Calculated properties

When Na4P2O7 [P212121] is calculated with r2SCAN, the volumetric mass density is 2.63 g/cm3, the energy relative to competing phases is -17 meV/atom and the cohesive energy (E_coh) is 4.80 eV atom⁻¹. In the lab, it shows a density of 2.45 g/cm³ (given as specific gravity).

We ran r2SCAN on BaGa2PH2 [C2/m] and found that its volumetric mass density is 4.53 g/cm3, its cohesive energy (E_coh) is 3.14 eV atom⁻¹ and its DOS at EF is 0.107 per eV per atom.

We ran r2SCAN on strontium yttrate [Pnma] and found that its volumetric mass density is 5.35 g/cm3, its energy relative to competing phases is -11 meV/atom and its cohesive energy (E_coh) is 6.68 eV atom⁻¹. Experimentally, it has a density of 5.28 g/cm³ (polycrystal, 298 K, 98.8% dense, geometric measurement).

We ran PBEsol on Th2Si(P2O7)3 [P-1] and found that its volumetric mass density is 3.90 g/cm3.

We ran PBE on Zr2BTe [P63/mmc] and found that its volumetric mass density is 6.89 g/cm3, its energy relative to competing phases is 32 meV/atom, its cohesive energy (E_coh) is 6.10 eV atom⁻¹ and its DOS at EF is 0.58 per eV per atom.

We ran PBEsol on TiRh7 [Fm-3m] and found that its volumetric mass density is 11.72 g/cm3 and its DOS at EF is 0.81 per eV per atom.

We ran PBEsol on ScRu3C [Pm-3m] and found that its volumetric mass density is 9.12 g/cm3 and its DOS at EF is 0.65 per eV per atom.

When LiBeSi2P [P3m1] is calculated with r2SCAN, the volumetric mass density is 2.24 g/cm3, the energy relative to competing phases is 365 meV/atom, the cohesive energy (E_coh) is 3.65 eV atom⁻¹ and the DOS at EF is 0.23 per eV per atom.

When potassium fluoride (KF3) [I4/mcm] is calculated with r2SCAN+rVV10, the volumetric mass density is 2.63 g/cm3, the energy relative to competing phases is 14 meV/atom and the cohesive energy (E_coh) is 2.49 eV atom⁻¹.

We ran r2SCAN on thorium iridium silicide (ThIrSi) [P6_3/mmc] and found that its volumetric mass density is 12.02 g/cm3, its cohesive energy (E_coh) is 6.99 eV atom⁻¹ and its DOS at EF is 0.884 per eV per atom.

We ran PBE on potassium gold germanide (KAu3Ge) [P4mm] and found that its volumetric mass density is 9.69 g/cm3, its energy relative to competing phases is 8 meV/atom, its cohesive energy (E_coh) is 2.99 eV atom⁻¹ and its DOS at EF is 0.25 per eV per atom.

When lithium zinc gallium oxide (LiZn2GaO4) [Pc] is calculated with r2SCAN, the volumetric mass density is 5.02 g/cm3, the energy relative to competing phases is 2 meV/atom and the cohesive energy (E_coh) is 4.27 eV atom⁻¹.

When BaZrO3 [Imma] is calculated with r2SCAN+rVV10, the volumetric mass density is 6.23 g/cm3, the energy relative to competing phases is -54 meV/atom and the cohesive energy (E_coh) is 7.02 eV atom⁻¹. Experiment gives BaZrO3 (cubic, Pm-3m) a density of 6.26 g/cm³ (theoretical density).

When dysprosium orthoaluminate [P6_3/mmc] is calculated with r2SCAN, the volumetric mass density is 6.72 g/cm3 and the energy relative to competing phases is 124 meV/atom. Experimentally, DyAlO3 (perovskite, Pnma) has a density of 7.702 g/cm³ (from unit-cell volume).

When lithium bismuth oxide (LiBiO2) [Ibam] is calculated with r2SCAN+D4, the volumetric mass density is 7.30 g/cm3 and the energy relative to competing phases is -16 meV/atom.

We ran r2SCAN on aluminum rhenium oxide (AlReO5) [Cc] and found that its volumetric mass density is 5.19 g/cm3, its energy relative to competing phases is 97 meV/atom and its cohesive energy (E_coh) is 5.80 eV atom⁻¹.

We ran r2SCAN on CsCN3H4 [Pnma] and found that its volumetric mass density is 3.12 g/cm3, its energy relative to competing phases is -7 meV/atom and its cohesive energy (E_coh) is 3.93 eV atom⁻¹.

We ran r2SCAN on the Li-Pd-Tl compound Li2PdTl [F-43m] and found that its volumetric mass density is 8.11 g/cm3, its energy relative to competing phases is -27 meV/atom, its cohesive energy (E_coh) is 2.72 eV atom⁻¹ and its DOS at EF is 0.35 per eV per atom.

We ran r2SCAN on aluminum tungsten oxide (Al2WO6) [P-31m] and found that its volumetric mass density is 6.62 g/cm3, its energy relative to competing phases is 34 meV/atom and its cohesive energy (E_coh) is 6.41 eV atom⁻¹.

We ran r2SCAN+rVV10 on La2AsO4(N3) [C2/m] and found that its volumetric mass density is 4.51 g/cm3, its energy relative to competing phases is 109 meV/atom and its cohesive energy (E_coh) is 5.79 eV atom⁻¹.

We ran r2SCAN+D4 on niobium dioxychloride [Pnma] and found that its volumetric mass density is 3.60 g/cm3 and its energy relative to competing phases is 16 meV/atom.

When the Ti-Zn-Al compound Ti3ZnAl [Cmmm] is calculated with r2SCAN, the volumetric mass density is 4.88 g/cm3, the cohesive energy (E_coh) is 4.12 eV atom⁻¹ and the DOS at EF is 0.634 per eV per atom.

We ran r2SCAN+rVV10 on defect chalcopyrite CdGa2Te4 [I-4] and found that its volumetric mass density is 5.66 g/cm3, its energy relative to competing phases is -16 meV/atom and its cohesive energy (E_coh) is 2.93 eV atom⁻¹. Experiment gives it a density of 5.77 g/cm³ (defect chalcopyrite).

We ran r2SCAN on Cr2AlC MAX phase [P63/mmc] and found that its volumetric mass density is 5.27 g/cm3, its cohesive energy (E_coh) is 4.68 eV atom⁻¹ and its DOS at EF is 0.435 per eV per atom. When it is measured, the density is 5.24 g/cm³ (theoretical density from lattice parameters).